Relaxed structures from a DFT study of Si on Hf's site near the interface of monoclinic HfO2(001) on amorphous SiO2

They can include metastable forms and reference structures, such as a clean host or a free molecule. Learned potentials proposed many of the starting structures, and made any amorphous part.

A periodic cell (Hf49O178Si40, charge -1, net moment 1 μB), relaxed in HSE06:
267
Lattice="11.4649 0 0 0.1224 11.5557 0 0 0 26.6217" pbc="T T T"
O 0.527 4.07 0.028
O 10.509 1.82 0.106
O 2.861 8.624 0.103
O 7.935 8.825 0.104
O 3.46 11.313 0.088
O 1.134 6.724 0.153
O 6.188 4.145 0.318
O 2.788 2.291 0.506
O 9.636 5.292 0.504
O 0.58 9.304 0.51
O 7.467 0.248 0.638
Hf 5.69 11.407 0.72
O 5.421 7.02 0.783
Hf 3.509 6.763 0.99
Hf 9.993 9.009 0.978
Hf 0.799 2.232 1.218
Hf 7.78 4.475 1.268
Hf 9.135 0.782 1.418
Hf 4.752 3.187 1.418
Hf 0.129 5.583 1.562
Hf 2.411 10.09 1.563
Hf 6.815 7.971 1.679
O 1.206 0.313 1.774
O 8.346 2.677 1.833
O 3.653 4.883 1.769
O 5.882 9.724 1.895
O 10.613 7.341 1.987
O 5.506 1.436 2.366
O 10.133 10.681 2.396
O 0.91 3.801 2.495
O 7.755 6.163 2.461
O 3.31 8.357 2.572
O 10.857 1.751 2.747
O 1.717 6.286 2.71
O 8.618 8.662 2.721
O 6.339 4.003 2.838
O 3.887 10.964 2.761
O 3.571 2.837 3.225
O 10.351 5.116 3.238
O 8.174 0.558 3.3
O 1.268 9.738 3.268
O 5.897 7.575 3.501
Hf 7.183 2.291 3.714
Hf 2.61 4.619 3.716
Hf 9.499 6.957 3.707
Hf 0.374 11.545 3.665
Hf 4.848 9.351 3.753
Hf 3.973 1.05 4.04
Hf 1.801 7.877 4.135
Hf 8.676 10.29 4.1
Hf 10.927 3.344 4.153
Hf 6.309 5.684 4.194
O 1.962 0.733 4.421
O 8.894 3.055 4.539
O 4.375 5.285 4.5
O 11.226 7.581 4.539
O 6.67 10.027 4.462
O 5.882 1.315 5.038
O 1.361 3.464 4.958
O 8.226 5.924 5.129
O 10.562 10.522 5.053
O 2.172 6.122 5.228
O 3.665 8.291 5.16
O 11.146 1.454 5.342
O 4.399 10.734 5.346
O 6.628 3.761 5.4
O 8.95 8.379 5.377
O 3.611 2.014 5.921
O 1.365 8.924 5.94
O 8.295 11.297 5.921
O 10.533 4.42 6.005
O 5.947 6.589 6.061
Hf 1.592 1.811 6.293
Hf 10.855 8.633 6.307
Hf 6.294 10.974 6.293
Hf 8.457 4.054 6.357
Hf 3.86 6.33 6.367
Hf 9.918 0.422 6.709
Hf 5.312 2.75 6.723
Hf 3.109 9.674 6.732
Hf 7.677 7.344 6.787
Si 0.184 5.168 6.992
O 2.118 11.454 7.041
O 8.969 2.242 7.136
O 4.363 4.51 7.133
O 6.731 9.136 7.111
O 11.177 6.756 7.184
O 10.866 10.263 7.639
O 6.229 1.051 7.661
O 4.019 8.009 7.746
O 8.556 5.66 7.783
O 1.703 3.184 7.866
O 4.792 10.543 7.928
O 0.043 1.26 7.962
O 7.024 3.631 7.998
O 2.576 5.979 8.08
O 9.361 8.193 8.058
O 8.816 0.085 8.516
O 11.111 4.704 8.536
O 2.007 9.306 8.506
O 4.333 2.445 8.569
O 6.664 7.044 8.689
Hf 7.913 1.877 8.899
Hf 3.262 4.211 8.92
Hf 5.654 8.815 8.926
Hf 1.1 11.112 8.855
Hf 10.152 6.556 9.13
Hf 4.706 0.608 9.284
Hf 9.368 9.856 9.348
Hf 0.21 2.855 9.37
Hf 7.059 5.206 9.436
Hf 2.504 7.544 9.42
O 2.708 0.261 9.677
O 7.39 9.538 9.737
O 9.643 2.442 9.867
O 5.079 4.893 9.872
O 0.495 7.128 9.878
O 11.245 10.148 10.198
O 6.59 0.847 10.26
O 2.025 3.181 10.387
O 8.933 5.393 10.405
O 4.416 7.737 10.387
O 7.339 3.296 10.534
O 5.135 10.226 10.515
O 0.471 1.008 10.552
O 2.8 5.607 10.647
O 9.673 7.914 10.751
O 4.323 1.601 11.093
O 2.094 8.838 11.117
O 8.965 10.957 11.143
O 11.241 3.943 11.195
Hf 2.33 1.21 11.535
O 6.697 6.127 11.529
Hf 9.222 3.626 11.567
Hf 4.688 5.919 11.608
Hf 7.055 10.456 11.6
Hf 0.12 8.252 11.7
Hf 6.129 2.204 11.792
Hf 10.755 11.529 11.819
Hf 3.834 9.466 11.889
Hf 1.559 4.579 12.029
Hf 8.39 7.028 12.397
O 7.526 8.765 12.395
O 3.017 11.138 12.37
O 5 3.852 12.494
O 1.44 6.879 12.586
O 11.019 9.835 12.706
O 9.635 1.658 12.789
O 7.203 0.672 12.881
O 2.537 2.874 12.887
O 7.609 3.073 13.042
O 3.987 7.723 13.005
O 9.335 4.938 13.083
O 5.454 10.505 13.09
O 0.675 0.649 13.157
O 10.468 7.066 13.181
O 3.274 5.396 13.27
O 4.784 1.6 13.623
Si 8.247 1.708 13.635
Si 3.999 3.1 13.551
O 0.453 4.756 13.647
Si 2.704 6.887 13.585
Si 10.576 5.572 13.925
Si 5.032 0.048 14.236
O 1.592 9.816 14.277
O 8.053 6.915 14.381
Si 0.812 11.272 14.462
O 3.916 3.541 15.059
O 2.295 7.399 15.072
O 10.774 11.008 15.065
O 3.924 11.053 15.089
O 8.198 1.679 15.262
O 6.136 0.242 15.391
O 10.397 5.371 15.53
Si 1.607 8.791 15.54
O 8.959 9.092 15.573
O 1.499 0.396 15.716
Si 8.218 7.647 15.783
O 11.529 8.64 15.972
Si 10.346 9.762 16.015
Si 6.894 1.382 16.227
Si 2.887 11.119 16.302
O 6.005 2.736 16.447
O 6.767 7.853 16.44
Si 4.616 3.584 16.493
O 2.448 9.591 16.684
O 4.787 5.155 16.808
O 9.021 6.871 16.99
Si 10.249 5.83 17.065
O 3.531 2.963 17.505
O 10.223 10.318 17.511
O 3.386 0.317 17.576
O 0.146 6.546 17.564
O 7.215 0.775 17.691
O 4.567 7.711 17.667
Si 6.075 8.318 17.801
Si 4.193 6.152 17.941
O 6.314 9.903 17.889
O 2.613 5.992 18.121
O 10.015 4.664 18.213
Si 3.067 1.695 18.368
O 1.493 1.733 18.694
Si 7.033 11.091 18.716
Si 1.192 6.365 18.769
Si 10.061 10.592 19.075
O 6.637 7.701 19.204
O 4.947 5.677 19.284
O 10.739 0.384 19.438
O 8.466 10.7 19.381
O 1.32 7.721 19.617
O 3.966 1.736 19.691
Si 10.702 4.381 19.686
O 0.644 5.184 19.725
Si 0.382 1.477 19.847
O 10.749 9.397 19.928
O 5.953 11.411 19.869
O 11.012 2.838 20.003
Si 6.122 6.441 20.073
O 7.36 5.453 20.318
O 1.823 10.127 20.445
Si 0.73 8.922 20.494
Si 4.816 0.802 20.685
O 9.776 4.871 20.919
O 1.186 1.002 21.191
O 5.824 1.737 21.513
O 5.455 6.836 21.502
O 3.801 11.55 21.546
Si 8.311 5.024 21.551
Si 2.198 11.239 21.578
O 5.217 4.211 22
O 0.562 8.478 22.043
O 7.74 3.605 22.148
Si 6.239 3.014 22.386
Si 5.025 5.712 22.587
O 8.278 6.212 22.671
O 1.712 10.612 23.008
O 3.536 5.844 23.127
Si 0.746 9.336 23.404
O 6.063 2.474 23.907
O 6.003 5.844 23.862
O 10.768 9.81 23.924
Si 7.391 6.625 23.985
O 7.102 8.183 24.248
O 10.139 0.688 24.332
O 1.704 4.655 24.339
O 11.231 2.967 24.406
O 8.28 10.406 24.493
O 3.544 1.423 24.591
Si 3.206 5.165 24.575
O 1.342 8.428 24.59
O 10.705 5.487 24.737
Si 9.807 10.755 24.799
Si 4.813 2.427 24.913
O 4.145 3.884 24.912
Si 0.326 4.344 25.049
Si 11.102 1.598 25.209
O 8.155 6.036 25.282
Si 7.269 9.42 25.305
O 1.141 1.064 25.66
O 3.424 6.189 25.739
O 5.949 10.211 25.728
Si 9.691 6.212 25.762
Si 2.776 1.084 25.983
O 10.137 7.721 25.989
Si 1.367 8.214 26.189
O 5.219 1.83 26.379
O 9.976 10.748 26.41

A periodic cell (Hf49O178Si40, charge -2), relaxed in HSE06:
267
Lattice="11.4649 0 0 0.1224 11.5557 0 0 0 26.6217" pbc="T T T"
O 0.525 4.073 0.015
O 10.518 1.818 0.101
O 1.118 6.725 0.124
O 2.854 8.626 0.096
O 7.933 8.822 0.099
O 3.466 11.319 0.081
O 6.207 4.154 0.31
O 2.784 2.3 0.487
O 9.636 5.297 0.484
O 0.576 9.31 0.508
O 7.471 0.247 0.624
Hf 5.694 11.41 0.736
O 5.412 7.038 0.767
Hf 3.504 6.771 0.995
Hf 9.991 9.011 0.981
Hf 0.8 2.241 1.225
Hf 7.795 4.471 1.271
Hf 9.139 0.779 1.418
Hf 4.772 3.19 1.42
Hf 0.13 5.587 1.555
Hf 2.414 10.099 1.563
Hf 6.814 7.962 1.683
O 1.219 0.325 1.769
O 8.355 2.669 1.821
O 3.678 4.89 1.766
O 5.901 9.727 1.894
O 10.611 7.343 1.977
O 5.517 1.429 2.351
O 10.138 10.675 2.385
O 0.913 3.816 2.478
O 7.756 6.161 2.453
O 3.319 8.366 2.561
O 10.861 1.751 2.745
O 1.727 6.297 2.669
O 8.62 8.657 2.72
O 3.902 10.967 2.749
O 6.35 3.992 2.829
O 3.583 2.829 3.204
O 10.339 5.113 3.211
O 8.17 0.545 3.285
O 1.276 9.752 3.258
O 5.885 7.564 3.49
Hf 0.257 0.003 3.672
Hf 7.188 2.282 3.716
Hf 2.626 4.622 3.703
Hf 9.506 6.954 3.713
Hf 4.858 9.356 3.755
Hf 3.974 1.051 4.046
Hf 1.813 7.887 4.126
Hf 8.685 10.286 4.104
Hf 10.923 3.36 4.174
Hf 6.315 5.673 4.2
O 1.975 0.716 4.426
O 8.89 3.023 4.526
O 4.409 5.219 4.514
O 11.238 7.574 4.529
O 6.678 10.014 4.465
O 1.388 3.428 4.906
O 5.889 1.312 5.032
O 10.567 10.535 5.042
O 8.223 5.931 5.124
O 2.261 6.156 5.146
O 3.678 8.321 5.154
O 11.156 1.457 5.345
O 4.41 10.748 5.344
O 6.643 3.756 5.398
O 8.96 8.379 5.374
O 3.624 2.013 5.924
O 1.373 8.912 5.939
O 8.298 11.295 5.914
O 10.481 4.415 5.97
O 5.946 6.596 6.056
Hf 1.601 1.827 6.303
Hf 10.86 8.603 6.321
Hf 6.301 10.972 6.296
Hf 8.483 4.046 6.357
Hf 3.884 6.322 6.373
Hf 9.927 0.413 6.71
Hf 5.331 2.75 6.726
Hf 3.112 9.683 6.729
Hf 7.686 7.344 6.795
Si 0.314 5.152 6.913
O 2.115 11.462 7.042
O 8.965 2.225 7.138
O 4.379 4.499 7.139
O 6.732 9.137 7.115
O 11.099 6.765 7.189
O 10.87 10.247 7.639
O 6.242 1.04 7.66
O 4.032 8.037 7.732
O 8.529 5.654 7.787
O 1.78 3.069 7.949
O 4.796 10.553 7.929
O 0.02 1.256 7.967
O 7.03 3.617 8.01
O 2.687 5.997 8.127
O 9.313 8.196 8.073
O 8.812 0.067 8.514
O 11.075 4.672 8.55
O 2.014 9.315 8.507
O 4.383 2.449 8.588
O 6.64 7.037 8.688
Hf 7.921 1.866 8.902
Hf 3.281 4.201 8.936
Hf 5.652 8.816 8.924
Hf 1.099 11.123 8.854
Hf 10.184 6.513 9.091
Hf 4.714 0.607 9.288
Hf 9.367 9.839 9.347
Hf 0.207 2.877 9.366
Hf 7.064 5.201 9.431
Hf 2.513 7.556 9.425
O 2.717 0.258 9.686
O 7.386 9.533 9.749
O 9.641 2.415 9.894
O 5.088 4.879 9.898
O 0.51 7.128 9.875
O 11.245 10.144 10.198
O 6.594 0.841 10.269
O 2.025 3.193 10.428
O 8.923 5.39 10.414
O 4.417 7.742 10.396
O 7.339 3.293 10.54
O 5.134 10.229 10.522
O 0.479 1 10.553
O 2.805 5.609 10.674
O 9.683 7.903 10.757
O 4.327 1.605 11.105
O 2.093 8.856 11.126
O 8.965 10.954 11.149
O 11.24 3.939 11.222
Hf 2.331 1.218 11.534
O 6.697 6.14 11.54
Hf 9.224 3.631 11.563
Hf 4.69 5.923 11.613
Hf 7.058 10.452 11.602
Hf 0.118 8.257 11.692
Hf 6.133 2.208 11.79
Hf 10.755 11.534 11.809
Hf 3.829 9.479 11.893
Hf 1.564 4.579 12.038
Hf 8.403 7.028 12.376
O 7.542 8.767 12.406
O 3.028 11.155 12.394
O 5.003 3.852 12.512
O 1.438 6.894 12.594
O 11.032 9.846 12.711
O 9.638 1.649 12.805
O 7.199 0.673 12.891
O 2.537 2.871 12.909
O 7.612 3.074 13.05
O 3.981 7.745 13.021
O 9.339 4.941 13.088
O 5.461 10.499 13.103
O 0.673 0.658 13.158
O 10.472 7.074 13.193
O 3.279 5.41 13.286
O 4.787 1.597 13.641
Si 8.248 1.708 13.637
Si 4.002 3.093 13.558
Si 2.702 6.898 13.589
O 0.462 4.768 13.667
Si 10.579 5.578 13.925
Si 5.033 0.044 14.24
O 1.592 9.82 14.285
O 8.057 6.916 14.379
Si 0.808 11.275 14.454
O 3.917 3.539 15.067
O 2.291 7.403 15.083
O 3.929 11.046 15.1
O 10.773 11.014 15.07
O 8.195 1.681 15.269
O 6.131 0.24 15.405
O 10.391 5.372 15.535
Si 1.603 8.794 15.544
O 8.953 9.1 15.582
O 1.496 0.4 15.713
Si 8.217 7.649 15.774
O 11.524 8.646 15.98
Si 10.343 9.768 16.014
Si 6.893 1.383 16.228
Si 2.881 11.121 16.299
O 6.764 7.855 16.438
O 6.006 2.737 16.462
Si 4.618 3.587 16.496
O 2.438 9.596 16.693
O 4.79 5.159 16.812
O 9.016 6.879 16.993
Si 10.242 5.837 17.063
O 3.531 2.973 17.513
O 10.219 10.328 17.512
O 3.376 0.322 17.577
O 0.138 6.553 17.569
O 7.218 0.779 17.696
O 4.564 7.715 17.667
Si 6.075 8.32 17.797
Si 4.189 6.157 17.938
O 6.315 9.905 17.893
O 2.609 5.997 18.119
O 10.012 4.671 18.215
Si 3.061 1.7 18.366
O 1.487 1.744 18.692
Si 7.033 11.095 18.717
Si 1.189 6.372 18.767
Si 10.059 10.599 19.075
O 6.634 7.702 19.202
O 4.937 5.683 19.286
O 10.734 0.394 19.442
O 8.465 10.704 19.388
O 1.322 7.729 19.613
O 3.958 1.738 19.691
Si 10.698 4.39 19.685
O 0.642 5.193 19.726
Si 0.379 1.486 19.846
O 10.751 9.405 19.927
O 5.95 11.415 19.869
O 11.009 2.848 20.005
Si 6.117 6.444 20.071
O 7.353 5.452 20.309
O 1.824 10.138 20.439
Si 0.733 8.93 20.491
Si 4.815 0.809 20.683
O 9.771 4.881 20.916
O 1.188 1.012 21.187
O 3.679 0.001 21.546
O 5.824 1.749 21.503
Si 8.305 5.035 21.546
O 5.453 6.842 21.499
Si 2.197 11.248 21.576
O 5.214 4.219 21.996
O 0.568 8.485 22.038
O 7.737 3.616 22.145
Si 6.236 3.023 22.385
Si 5.021 5.72 22.589
O 8.268 6.232 22.652
O 1.709 10.62 23.001
O 3.534 5.855 23.126
Si 0.741 9.345 23.401
O 6.064 2.476 23.9
O 6.005 5.85 23.856
O 10.759 9.819 23.903
Si 7.39 6.641 23.978
O 7.093 8.195 24.24
O 10.135 0.692 24.326
O 1.702 4.653 24.323
O 11.232 2.965 24.398
O 8.276 10.409 24.487
O 3.549 1.425 24.585
Si 3.201 5.168 24.573
O 1.339 8.442 24.585
O 10.706 5.489 24.719
Si 9.802 10.759 24.794
Si 4.814 2.431 24.913
O 4.149 3.889 24.89
Si 0.325 4.345 25.04
Si 11.107 1.596 25.206
O 8.163 6.047 25.259
Si 7.265 9.427 25.309
O 1.145 1.05 25.633
O 3.416 6.184 25.74
Si 9.697 6.222 25.748
O 5.945 10.218 25.726
Si 2.774 1.086 25.977
O 10.139 7.731 25.971
Si 1.359 8.22 26.187
O 5.225 1.841 26.374
O 9.979 10.745 26.4

A periodic cell (Hf50O178Si39), relaxed in r2SCAN:
267
Lattice="11.4649 0 0 0.1224 11.5557 0 0 0 26.6217" pbc="T T T"
O 10.486 1.831 0.105
O 0.528 4.075 0.053
O 2.875 8.638 0.092
O 7.932 8.835 0.117
O 3.442 11.315 0.089
O 1.165 6.728 0.203
O 6.144 4.159 0.303
O 2.773 2.29 0.513
O 9.642 5.291 0.536
O 0.582 9.306 0.513
O 7.445 0.247 0.626
Hf 5.67 11.4 0.694
O 5.453 7.008 0.758
Hf 3.542 6.776 0.955
Hf 9.99 9.013 0.98
Hf 0.774 2.229 1.224
Hf 7.752 4.488 1.242
Hf 9.117 0.783 1.404
Hf 4.72 3.188 1.388
Hf 0.13 5.579 1.586
Hf 2.402 10.094 1.551
Hf 6.819 7.983 1.683
O 1.185 0.309 1.775
O 8.303 2.684 1.808
O 3.605 4.894 1.752
O 5.851 9.723 1.893
O 10.628 7.351 2.004
O 5.469 1.443 2.365
O 10.126 10.685 2.401
O 0.91 3.768 2.545
O 7.745 6.16 2.466
O 3.287 8.351 2.568
O 10.809 1.743 2.743
O 8.611 8.665 2.727
O 6.291 4.017 2.825
O 1.676 6.27 2.822
O 3.856 10.964 2.775
O 3.542 2.85 3.235
O 10.327 5.113 3.237
O 8.138 0.555 3.288
O 1.245 9.733 3.275
O 5.885 7.575 3.501
Hf 0.21 -0.001 3.657
Hf 7.14 2.291 3.691
Hf 2.617 4.615 3.702
Hf 9.492 6.967 3.715
Hf 4.833 9.347 3.751
Hf 3.971 1.05 4.031
Hf 1.771 7.929 4.132
Hf 8.665 10.298 4.101
Hf 10.857 3.349 4.159
Hf 6.316 5.683 4.178
O 1.934 0.784 4.409
O 8.852 3.035 4.507
O 4.319 5.386 4.478
O 6.652 10.027 4.459
O 11.226 7.553 4.566
O 5.864 1.31 5.037
O 10.547 10.546 5.048
O 1.308 3.631 5.103
O 8.221 5.923 5.121
O 3.647 8.243 5.162
O 11.148 1.464 5.341
O 6.598 3.776 5.39
O 2.061 6.073 5.42
O 8.947 8.382 5.378
O 4.37 10.72 5.35
O 3.593 2.038 5.91
O 1.361 8.966 5.925
O 8.278 11.292 5.932
O 10.496 4.375 5.967
O 5.956 6.583 6.06
Hf 1.59 1.73 6.29
Hf 10.849 8.612 6.347
Hf 6.278 10.953 6.301
Hf 8.477 4.049 6.354
Hf 3.925 6.349 6.383
Hf 9.904 0.41 6.714
Hf 5.317 2.741 6.721
Hf 3.106 9.646 6.748
Hf 0.773 5.056 6.792
Hf 7.701 7.338 6.795
O 2.136 11.438 7.042
O 8.967 2.229 7.134
O 4.363 4.524 7.143
O 6.712 9.115 7.103
O 11.315 6.848 7.238
O 10.88 10.268 7.647
O 6.21 1.04 7.661
O 1.652 3.344 7.715
O 8.576 5.644 7.777
O 4.004 7.947 7.771
O 4.78 10.512 7.936
O 0.098 1.283 7.954
O 7.015 3.619 8.001
O 2.444 5.91 8.047
O 9.35 8.185 8.038
O 8.826 0.074 8.526
O 4.279 2.423 8.548
O 2.006 9.29 8.512
O 11.155 4.7 8.631
O 6.667 7.026 8.692
Hf 7.911 1.865 8.91
Hf 5.666 8.799 8.948
Hf 1.087 11.105 8.882
Hf 3.321 4.2 8.983
Hf 10.23 6.507 9.077
Hf 4.704 0.588 9.291
Hf 0.161 2.885 9.378
Hf 7.1 5.197 9.444
Hf 9.38 9.823 9.361
Hf 2.494 7.547 9.461
O 2.706 0.242 9.672
O 7.392 9.527 9.729
O 9.636 2.431 9.874
O 5.093 4.882 9.867
O 0.529 7.094 9.925
O 11.261 10.117 10.208
O 6.592 0.828 10.257
O 2.025 3.164 10.309
O 8.965 5.373 10.414
O 4.43 7.723 10.399
O 0.459 0.981 10.55
O 7.332 3.283 10.544
O 5.135 10.221 10.518
O 2.828 5.591 10.645
O 9.688 7.91 10.733
O 4.318 1.604 11.08
O 2.111 8.833 11.114
O 8.968 10.946 11.142
O 11.254 3.856 11.269
Hf 2.313 1.196 11.535
O 6.713 6.103 11.529
Hf 9.215 3.615 11.601
Hf 4.707 5.908 11.64
Hf 7.06 10.447 11.609
Hf 0.115 8.242 11.716
Hf 6.131 2.182 11.802
Hf 10.752 11.525 11.837
Hf 3.855 9.455 11.908
Hf 1.555 4.578 12.042
Hf 8.415 7.015 12.381
O 7.528 8.746 12.376
O 3.029 11.133 12.363
O 5.006 3.838 12.497
O 1.464 6.869 12.578
O 11.002 9.825 12.717
O 9.64 1.645 12.803
O 7.21 0.654 12.886
O 2.537 2.874 12.854
O 4.008 7.704 13.015
O 0.699 0.651 13.148
O 7.607 3.06 13.059
O 9.357 4.921 13.105
O 5.461 10.489 13.094
O 10.486 7.059 13.176
O 3.287 5.383 13.283
O 4.774 1.574 13.62
Si 3.995 3.08 13.552
Si 2.714 6.875 13.601
Si 8.25 1.692 13.655
O 0.482 4.771 13.67
Si 10.592 5.574 13.95
Si 5.031 0.024 14.252
O 1.598 9.816 14.27
O 8.078 6.919 14.363
Si 0.837 11.286 14.469
O 3.878 3.502 15.062
O 2.289 7.394 15.079
O 3.932 10.997 15.096
O 10.79 11.035 15.055
O 8.204 1.662 15.279
O 6.14 0.227 15.398
Si 1.591 8.787 15.54
O 8.938 9.133 15.532
O 10.411 5.39 15.552
O 1.534 0.41 15.714
Si 8.224 7.674 15.763
O 11.5 8.635 15.933
Si 10.335 9.78 15.992
Si 6.889 1.372 16.24
Si 2.9 11.106 16.319
O 5.996 2.727 16.43
O 6.762 7.851 16.409
Si 4.603 3.573 16.49
O 2.415 9.589 16.7
O 4.782 5.151 16.774
O 9.043 6.93 16.982
Si 10.259 5.874 17.085
O 3.532 2.963 17.523
O 10.221 10.326 17.493
O 3.421 0.308 17.58
O 0.163 6.585 17.581
O 7.205 0.776 17.709
O 4.57 7.705 17.656
Si 6.081 8.313 17.782
Si 4.206 6.141 17.926
O 6.315 9.9 17.867
O 2.626 5.977 18.117
O 10.011 4.711 18.232
Si 3.081 1.682 18.381
O 1.504 1.698 18.699
Si 7.03 11.075 18.721
Si 1.217 6.371 18.779
Si 10.064 10.577 19.067
O 6.657 7.693 19.182
O 4.981 5.657 19.259
O 8.467 10.676 19.378
O 10.74 0.367 19.451
O 1.37 7.72 19.637
O 3.98 1.73 19.705
Si 10.714 4.39 19.693
O 0.662 5.185 19.729
Si 0.382 1.468 19.85
O 10.761 9.369 19.899
O 5.945 11.375 19.878
O 11.014 2.837 19.978
Si 6.147 6.432 20.058
O 7.391 5.455 20.33
Si 0.742 8.921 20.491
O 1.821 10.142 20.456
Si 4.823 0.783 20.697
O 9.805 4.866 20.949
O 1.18 1.015 21.211
O 5.848 1.709 21.522
O 5.471 6.823 21.489
Si 8.333 5.015 21.568
Si 2.194 11.25 21.595
O 3.801 11.553 21.572
O 5.223 4.191 21.983
O 0.555 8.483 22.045
O 7.753 3.594 22.158
Si 6.251 3.001 22.38
Si 5.031 5.695 22.567
O 8.294 6.189 22.711
O 1.706 10.615 23.03
O 3.538 5.824 23.105
Si 0.742 9.331 23.41
O 6.06 2.479 23.911
O 5.994 5.816 23.863
Si 7.383 6.594 24.008
O 10.767 9.799 23.952
O 10.119 0.69 24.33
O 7.099 8.156 24.269
O 11.229 2.975 24.416
O 1.699 4.675 24.36
O 8.269 10.402 24.502
O 3.527 1.425 24.588
Si 3.21 5.171 24.562
O 1.333 8.399 24.593
O 10.697 5.491 24.76
Si 9.798 10.754 24.804
Si 4.804 2.427 24.906
O 4.13 3.884 24.938
Si 0.323 4.35 25.065
Si 11.084 1.601 25.206
O 8.131 6.014 25.331
Si 7.262 9.407 25.304
O 1.119 1.057 25.667
O 3.442 6.22 25.71
O 5.93 10.193 25.725
Si 9.678 6.206 25.785
Si 2.753 1.085 25.976
O 10.13 7.718 26.006
Si 1.375 8.211 26.192
O 5.211 1.824 26.375
O 9.967 10.758 26.423
